DFT results

Ba2BiI in R-3m | HISS | effective mass of electrons 0.39 mₑ
HgTeSe2, As at the Se position (AsSe) in a sheet, substitution level 1/24 | DFT-LDA | total magnetic moment per cell 0.987 μ_B | largest single-site spin moment (m_max) 0.178 μ_B
TiNbVSn in F-43m | r2SCAN meta-GGA (remark: doubtful) | average volume per atom 17.3 A^3/atom
Na2InRhSe4 in P2/m | HSE06 hybrid DFT | average volume per atom 22.2 A^3/atom
SnGe13 in Imm2, neutral vacant Ge site (VGe) (site 3 of 7), Sn-rich environment, 28 atoms per supercell | GGA-PBEsol (remark: doubtful: a label or description may not fit the structure that was computed) | defect formation energy 1.66 eV
fcc Ru | r2SCAN meta-GGA | D(E) averaged from about 0.4 eV below to about 0.4 eV above E_F 1.018 states/eV per atom
Mo2InGaO8 in C2 | GGA-PBEsol (remark: doubtful) | average volume per atom 11.0 A^3/atom
Ca3Ga2Ge4 in C2/m | HSE06 hybrid DFT | D(E) averaged from about 0.4 eV below to about 0.4 eV above E_F 0.118 states/eV per atom
(100) TaCo3 surface in I4/mmm, t_film = 3.6 Å | HSE12s | computed E_g 0.00 eV
Ti3Hf2C2N3 in Imm2 | HSE06 hybrid DFT | D(E) averaged from about 0.4 eV below to about 0.4 eV above E_F 0.280 states/eV per atom
(11-20) Ag3Cu surface in P-6m2, t_film = 4.2 Å | r2SCAN meta-GGA | mean nearest-neighbour distance 2.641 angstrom | height difference between the highest and lowest nuclei in the film 2.816 angstrom | shortest interatomic distance 2.319 angstrom
(001) Ag3Al surface in C2/c, t_film = 9.4 Å | r2SCAN meta-GGA (remark: doubtful) | D(E) averaged from about 0.2 eV below to about 0.2 eV above E_F 0.298 states/eV per atom
Pb2STe in Pmc21, Ga substituting for Pb (6-fold site), 1 in 16 | r2SCAN meta-GGA | lattice parameter along the a axis 4.303 angstrom | lattice parameter b 7.468 angstrom | cell parameter along the c axis 8.126 angstrom | volume change per atom -0.832 %
tetragonal Pb3O4, Al at the Pb position (AlPb) (3-fold site), substitution level 1/12 | r2SCAN meta-GGA | substitution energy -3.02 eV
Y2ScAu in Imm2 | PET-OMAD-S (machine-learned potential) | average volume per atom 24.6 A^3/atom
Ag3Cu2 in R-3m, neutral Ag vacancy (next to 9 Ag and 3 Cu), 35-atom cell, Ag-rich | vdW-DF3-opt2 (remark: doubtful: it includes the strain energy of another functional's geometry) | defect formation energy 0.88 eV
thortveitite-type In2Ge2O7 in C2/m, Ca at the In position (CaIn), substitution level 1/6 | evGW0@r²SCAN (remark: doubtful) | computed width of the largest electronic gap close to E_F 2.315 eV [measured: undoped In2Ge2O7 (C2/m): band gap = 4.43 eV]
Cs2MgZnAg2S4 in C222 | MACE-MPA-0+D3(BJ) (machine-learned potential) | bulk modulus K 23 GPa
Mg5CrSi6O18 in P-1, middle pair | r²SCAN+rVV10 | total magnetic moment per cell 8 μ_B | largest single-site spin moment (m_max) 3.297 μ_B
InGaAsSb in Pmm2 | r2SCAN meta-GGA | lattice parameter along the a axis 4.311 angstrom | lattice parameter b 4.334 angstrom | cell parameter along the c axis 18.44 angstrom
Hg3CdSeSTe2 in Pm | HSE06 hybrid DFT (remark: doubtful: it includes the strain energy of another functional's geometry) | formation enthalpy -0.34 eV atom⁻¹
Sc2H2ClBr3 in P3m1, S substituting for Br (site 3 of 3), 1 in 12 | HSE06+D3(BJ) (remark: doubtful) | total magnetic moment per cell 1 μ_B | largest single-site spin moment (m_max) 0.350 μ_B
ScZn2Ge in P4/mmm, neutral H interstitial defect (H_i), supercell size: 32 atoms | WC | D(E) averaged from about 0.4 eV below to about 0.4 eV above E_F 0.307 states/eV per atom
(10-10) Ca2RhIn3 surface in P63/mmc, t_film = 15.3 Å | HSE06 hybrid DFT | computed E_g 0.00 eV
TiTaV2O6 in R3, W at the vanadium position (W_V) (site 1 of 2), substitution level 1/8 | r2SCAN meta-GGA | lattice parameter along the a axis 5.071 angstrom | cell parameter along the c axis 14.54 angstrom | average bond length at the dopant site (6 nearest neighbors) 2.120 angstrom | volume change per atom -0.187 %
Eu2CoS2Te2O14 in P-1 | HISS | computed E_gap (HOMO-LUMO) 0.094 eV | largest single-site spin moment (m_max) 6.422 μ_B
sulphotsumoite (Bi3Te2S), Se at the Te position (SeTe) (6-fold site), with 6.25% selenium | B3PW91 (remark: doubtful) | computed width of the largest electronic gap close to E_F 0.385 eV | computed E_gap (HOMO-LUMO) 0.385 eV
Ba2LaHfO6 in C2/m, neutral Hf on the Ba site (HfBa), supercell size: 30 atoms | r2SCAN meta-GGA | average displacement of first-nearest-neighbor atoms away from the defect site -0.613 angstrom | maximum change in position of a host atom 1.184 angstrom
RbIO2F2 in Pca21, neutral F vacancy (3-fold site), 24-atom cell, from the pure elements | DFT-LDA (remark: doubtful: it includes the strain energy of another functional's geometry) | defect formation energy 3.90 eV
Ca5Pt2 in P-1 | optB88-vdW | D(E) averaged from about 0.4 eV below to about 0.4 eV above E_F 0.538 states/eV per atom
YCu3Al2 in Cmcm, neutral Y-on-Al antisite, 24-atom cell, from the pure elements | GGA-PBEsol | defect formation energy 2.04 eV
MgPb2S3 in Immm | r²SCAN+rVV10 | effective mass of electrons 0.26 mₑ